1. zinc-blende GaP (F-43m), N on P's site next to a vacancy of P, charge 0, spin 1/2, about C1 symmetry, nucleus: P with 4 Ga at 2.35 to 2.38 Å, 6.16 Å from the atom with the most spin: PBEsol on HSE06 geometries (remark: this charge is never the stable one; the isotropic part lacks core polarization; in a test radical the isotropic part was over 25% off the all-electron value) isotropic ³¹P hyperfine coupling constant 62.8 MHz, ³¹P dipolar HFC A_dip (A∥ = A_iso + 2A_dip) 6.72 MHz